We ran SCAN+rVV10 on KClF₂ (R-3m, #166) (remark: doubtful: it includes the strain energy of another functional's geometry) and found that its formation energy is -1.88 eV per atom.
We ran DFT (PBEsol) on BiAlBa₂O₆ (Fm-3m, #225) and found that its shear modulus (Hill average) is 91.29 GPa, its Young's modulus (Hill average) is 225.2 GPa, its elastic constant C11 is 239.1 GPa, its elastic constant C12 is 91.68 GPa, its elastic constant C44 is 105.3 GPa and its Poisson's ratio (Hill average) is 0.234.
We ran r²SCAN+SOC on a zinc substitutional on platinum in Al₄Pt₃Rh (R3, #146) (on 1 of 12 sublattice sites) and found that its density of states within about 0.4 eV of the Fermi level is 0.332 states/eV per atom.
When a neutral Al-on-In antisite in InAl3P2As2 (P3m1) (72-atom cell) is calculated with DFT (PBEsol), the calculated widest gap near the Fermi level is 1.483 eV and the calculated gap between filled and empty levels is 1.483 eV.
We ran r²SCAN+D3(BJ) on 2H-TaS₂ (P6₃/mmc, #194) and found that its lattice constant a is 3.320 Å and its lattice constant c is 12.10 Å. In experiments on it, a = 3.314 Å (hexagonal).
We ran SCAN on a manganese substitutional on chromium in AlCr₄W (F-43m, #216) (on 1 of 16 sublattice sites) (remark: doubtful: it includes the strain energy of another functional's geometry) and found that its substitution energy is 0.18 eV.
We ran DFT (PBEsol) on a neutral cobalt-site vacancy in NiCo₄Si₅ (P4/m, #83) (simulation box of 30 atoms) and found that its density of states within about 0.4 eV of the Fermi level is 0.484 states/eV per atom, its net spin moment of the cell is 0.000 μB and its largest spin moment on one atom is 0.000 μB.
When a sulfur substitutional on selenium in Hf₂Se₃ (R-3, #148) (dopant: S, 16.7%) is calculated with DFT (PBEsol), the density of states within about 0.4 eV of the Fermi level is 0.397 states/eV per atom.
When RbSnSe2S (P-1) is calculated with DFT-LDA (remark: doubtful: it includes the strain energy of another functional's geometry), the formation energy is -0.68 eV per atom.
We ran AM05 on In substituting for Ge in Ge2N2O (Cmc21) (1 in 16) and found that its calculated widest gap near the Fermi level is 2.608 eV and its calculated gap between filled and empty levels is 0.000 eV.
When a neutral Cu vacancy (14-fold site) in YCu6Ge2 (P4/mmm) (36-atom cell, from the pure elements) is calculated with DFT-LDA (remark: doubtful: it includes the strain energy of another functional's geometry), the formation energy is 1.10 eV.
When the (110) surface of MgRh2In (Fm-3m) (8.9 Å film) is calculated with DFT-LDA, the calculated band gap is 0.00 eV.